Calculated properties

With PET-MAD-S 1.6+D3(BJ) (machine-learned potential), we obtain for CdI2-type hafnium diselenide a V/N of 25 A^3/atom.
Calculations on SnSiSe4 (space group I-4) with rev-vdW-DF2 yield a bulk modulus of 21 GPa.